When tin tungstate (P2_13) is calculated with a learned potential, on slabs that it relaxed and DFT didn't, the weighted surface energy ⟨γ⟩ from the Wulff construction (slabs optimised with an ML potential, not with DFT) is 0.36 J/m^2, the percentage area of the dominant form in the equilibrium habit, from slabs optimised with a machine-learned interatomic potential and not DFT is 45 %, the flatness of the equilibrium crystal shape from slabs relaxed with a machine-learning potential rather than DFT is 1, the elongation of the Wulff construction from slabs optimized with a machine learning interatomic potential but not with DFT is 1 and the equilibrium morphology sphericity (slabs optimised by ML potential, not by DFT) is 0.93.

We ran HSE06+D3 on CsMg2SbTe (P-3m1) and found that its heat of formation is -0.83 eV per atom.